Calculated properties

Within PBEsol on HSE06 geometries, an interstitial Rh atom in α-Al2O3 [R-3c, rhombohedral] (spin-1 center in the +1 charge state, symmetry close to S6) is found to have a total spin-up minus spin-down population of the Al atoms of 0.00 electrons, a total spin-up minus spin-down population of the O atoms of 0.60 electrons and a total spin-up minus spin-down population of the Rh atoms of 1.40 electrons.
Ga on Al's site next to a vacancy of N in wurtzite AlN [P63mc] (charge 0, spin 1/2, about C1 symmetry) was studied in r2SCAN on HSE06 geometries, where its total spin-up minus spin-down population of the Al atoms equals 0.41 electrons, its total spin-up minus spin-down population of the Ga atoms equals 0.27 electrons and its total spin-up minus spin-down population of the N atoms equals 0.32 electrons.